DFT results

At the r2SCAN+U level, NaLaCr2O4 [P4/mmm, no. 123] shows a shear modulus of 60 GPa and a Young's modulus of 149 GPa.

According to r2SCAN+rVV10, CdInSbTe [R3m, no. 160] has a density of 5.70 g/cm³, an energy above competing phases of 17 meV/atom and a cohesive energy of 2.66 eV/atom.

At the r2SCAN+rVV10 level, RuO(NO3)2 [C2/m] shows a net magnetic moment of 0.00 μB/atom.

According to r2SCAN meta-GGA, LaAu3Al4 [P4/mmm, no. 123] has a volume of 19.9 Å³/atom.

At the r2SCAN meta-GGA level, MgGa6GeAs8 [F-43m, no. 216] shows a bulk modulus of 66 GPa.

According to r2SCAN+U, CaYTi2O6 [P2_1, no. 4] has a largest atomic moment of 0.62 μB, a magnetisation of 0.10 T and a lead of parallel spins over the best other order of 2 meV per magnetic atom.

According to r2SCAN+DMFT at 600 K with a fixed double counting, paramagnetic, Zr2Cr3Ni [Cmcm, no. 63] (double counting: fixed, bands: r2scan, kelvin: 600) has a paramagnet's gap by DMFT of 0.0 eV, a mass enhancement by DMFT of 1.44, an electronic heat capacity coefficient γ by DMFT, per formula unit of 21.5 mJ/(mol K²), a paramagnet's largest lasting local moment along one axis by DMFT of 0.65 μB and a largest instantaneous local moment along one axis by DMFT of 2.19 μB.

At the r2SCAN meta-GGA level, TaV3Ru4 [Im-3m, no. 229] shows a shear modulus of 85 GPa and a Young's modulus of 229 GPa.

According to DFT (PBEsol), the (21-31) face of Re3Si [R-3c, no. 167] has a work function of 4.75 eV.

At the r2SCAN meta-GGA level, BN [P63mc] shows a shear modulus of 404 GPa and a Young's modulus of 902 GPa. Experiment gives BN (cubic, F-43m) a shear modulus of 409 GPa (isotropic average). Experiment gives BN (phase not stated) a Young's modulus of 83 GPa (ceramic, hot pressed, about 5% porosity).

At the diffusion Monte Carlo on cohesion (with LDA's fixed nodes, against r2SCAN) level, Al3SbTe3 [R3m, no. 160] shows a correction by diffusion Monte Carlo to the cohesive energy of 0.06 eV per atom.

According to r2SCAN meta-GGA, NaSbN2 [I-42d, no. 122] has a volume of 15.4 Å³/atom.